compound, symmetry, theory, formation energy per atom [eV atom⁻¹]
Ag3Br2Cl6Cr, C2/m, r²SCAN+U, -0.76